Computed values

compound, symmetry, functional, remark, result
Zr6As2O, C2/m, DFT-r2SCAN, -, "abs. cross section per particle volume (small sphere in water, 400–700 nm) 15 μm²/μm³; abs. cross section per particle volume (small sphere in water, 700–1350 nm) 5.1 μm²/μm³"
Sc3FeGa3Ge2, P-62m, DFT-r2SCAN, -, N(EF) 0.24 per eV per atom
YCu2Al, Fm-3m, DFT-r2SCAN, -, average volume of yttrium atoms by Bader partitioning 14.2 Å3; average volume of copper atoms by Bader partitioning 18.5 Å3; average volume of aluminum atoms by Bader partitioning 15.1 Å3
Bi3SbTe6, R-3m, DFT-HSE06, -, calculated band gap 0.7 eV
Sr6IrPt, Amm2, r2SCAN+rVV10, -, 11 component of the elastic stiffness tensor in Voigt notation 41.1 GPa; 12 component of the elastic stiffness tensor in Voigt notation 19.3 GPa; 13 component of the elastic stiffness tensor in Voigt notation 11.4 GPa; 22 component of the elastic stiffness tensor in Voigt notation 55.2 GPa; 23 component of the elastic stiffness tensor in Voigt notation 16.8 GPa; 33 component of the elastic stiffness tensor in Voigt notation 29.4 GPa
Sc4PdAg, F-43m, DFT-r2SCAN, -, absorptive part of the interband relative permittivity at 3 eV 10; absorptive part of the interband relative permittivity at 5 eV 6.1
NaZn4P3, R-3m, DFT-r2SCAN, -, ratio of bulk to shear moduli (K/G) 1.59; longitudinal wave velocity 5.01 km s⁻¹; shear wave velocity 2.93 km s⁻¹; average acoustic velocity 3.25 km s⁻¹; Debye temperature TD 366 K; amorphous limit of the lattice thermal conductivity 0.87 W/mK
RbCdScCl6, P-31c, DFT-HSE06, -, calculated smallest valence-to-conduction band separation at the same k-point 5.27 eV; calculated band gap including spin-orbit coupling 5.25 eV
K2SrZrSe4, P2/m, r2SCAN+rVV10 shifted to the HSE06 gap, -, calculated E_onset − Eg 0.25 eV; photon energy hν at the 10 per micron onset of direct absorption 2.90 eV; 589 nm absorption coefficient due to k-conserving transitions 2.1 per μm; limiting efficiency of a 0.5-micrometre-thick solar cell based on the direct absorption spectrum 22.0 %
SrMgBiF, P4/nmm, r2SCAN shifted to the HSE06 gap + spin-orbit coupling, -, n(E ⊥ c) at 589 nm 3.58; refractive index along the c axis at 589 nm 3.16
V6IrSb, Pm-3, DFT-r2SCAN, "metallic, and in good metals electrons carry most of the heat", ratio of bulk to shear moduli (K/G) 2.22; longitudinal wave velocity 6.13 km s⁻¹; shear wave velocity 3.25 km s⁻¹; average acoustic velocity 3.63 km s⁻¹; Debye temperature TD 447 K; amorphous limit of the lattice thermal conductivity 1.2 W/mK
TiTa8Nb2, C2/m, DFT-r2SCAN, -, Fermi-level density of states g(EF) in the presence of SOC 1.37 per eV per atom; cohesive energy with SOC 7.02 eV atom⁻¹
BaY2Si6, P6/mmm, DFT-r2SCAN, -, CIE L* 86; a* value 0.00; colour coordinate b* 7; chroma (C*ab) 7
TaVIr2Si2, Pm, DFT-r2SCAN, -, average volume of tantalum atoms by Bader partitioning 13.5 Å3; average volume of vanadium atoms by Bader partitioning 10.1 Å3; average volume of iridium atoms by Bader partitioning 23.2 Å3; average volume of silicon atoms by Bader partitioning 14.2 Å3
SrMg4Ge2, P42/mnm, DFT-r2SCAN, -, modulus of rigidity 33.8 GPa; elastic modulus (E) 82.4 GPa; Poisson ratio 0.22; density ρ 3.41 g/cm^3; B 48.6 GPa; AU 0.11
Cs4CdZnPb2, C2/m, DFT-r2SCAN, -, electron effective mass along b 0.37 m_e; CB effective mass me* at 2° from the a* direction 0.45 m_e; effective mass of electrons at an angle of 2° to the crystallographic c axis 0.58 m_e
FeNb2Se4, C2/m, DFT-r2SCAN, -, first-neighbor distance r(Fe–Se) 2.52 Å; first-neighbor distance r(Nb–Se) 2.58 Å
Ba2NiPtN, P4/mmm, DFT-r2SCAN, -, 11 component of the elastic stiffness tensor in Voigt notation 120 GPa; 12 component of the elastic stiffness tensor in Voigt notation 39.4 GPa; 13 component of the elastic stiffness tensor in Voigt notation 30.1 GPa; 33 component of the elastic stiffness tensor in Voigt notation 220 GPa; 44 component of the elastic stiffness tensor in Voigt notation 16.7 GPa; 66 component of the elastic stiffness tensor in Voigt notation 28.8 GPa
BaAg3Si2, C2/m, DFT-r2SCAN, -, CIE L* 73; a* value 3; colour coordinate b* 7; chroma (C*ab) 8
YMgZnAl, F-43m, DFT-r2SCAN, -, unscreened Drude ħω_p 4.25 eV; lowest plasmon frequency 13.16 eV; opaque-surface solar absorptance α_sol 38 %; fraction of daylight transmitted by a 10-nm-thick film 18 %; absorptive part ε2 of the interband dielectric function averaged from 800 to 2500 nm 48
Gd4B3C4, P2/m, DFT-r2SCAN, -, average volume of gadolinium atoms by Bader partitioning 16.1 Å3; average volume of boron atoms by Bader partitioning 8.3 Å3; average volume of carbon atoms by Bader partitioning 17.3 Å3
HfRh2Pt, P4/mmm, DFT-r2SCAN, -, mean Bader charge on hafnium atoms 1.85 e; mean Bader charge on rhodium atoms -0.47 e; mean Bader charge on platinum atoms -0.91 e
Sc3Co2Ge4, C2/m, DFT-r2SCAN, -, average volume of scandium atoms by Bader partitioning 11.3 Å3; average volume of cobalt atoms by Bader partitioning 14.2 Å3; average volume of germanium atoms by Bader partitioning 21.5 Å3
EuAu3(CN)6·3H2O, P63/mcm, r2SCAN+rVV10, -, N(EF) 0.28 per eV per atom
Sr3YNi2O8, Amm2, r2SCAN+U, -, spontaneous magnetization 0.067 T; spin polarization at EF 100 %
ZrIrCu4, F-43m, DFT-r2SCAN, -, calculated band gap 0.0 eV
AgZnPS4, Pna21, DFT-r2SCAN, -, mean Bader charge on silver atoms 0.47 e; mean Bader charge on zinc atoms 0.97 e; mean Bader charge on phosphorus atoms 1.48 e; mean Bader charge on sulfur atoms -0.73 e
Ga(NH3)2Cl3, C2/m, r2SCAN+rVV10, -, density-of-states mass of conduction electrons 0.46 m_e; conduction-band effective DOS at 300 K 7.8e+18 per cm³; energy separation between the two lowest conduction bands 2.01 eV; hole effective mass 3.5 m_e; hole DOS mass mdh 7.2 m_e; effective density of states in the valence band at 300 K 4.9e+20 per cm³
Na3AlAs2, Ibam, DFT-r2SCAN, -, ΔE(VB1–VB2) 0.16 eV
CrNiRh, Imm2, DFT-r2SCAN, -, N(EF) 0.88 per eV per atom
Au6Al2Sn, C2/m, DFT-r2SCAN, -, absorptive part of the interband relative permittivity at 0.5 eV 91; absorptive part of the interband relative permittivity at 0.75 eV 70; absorptive part of the interband relative permittivity at 1 eV 43; absorptive part of the interband relative permittivity at 1.25 eV 33; absorptive part of the interband relative permittivity at 1.5 eV 27; absorptive part of the interband relative permittivity at 2 eV 16
BaTbAgS3, C2/m, r2SCAN+rVV10 shifted to the HSE06 gap, -, "refractive index (589 nm, nearly ⊥ bc plane) 2.56; refractive index at 589 nm at 6° to the c axis 2.61; real part of the refractive index for E ∥ b at 589 nm 2.65"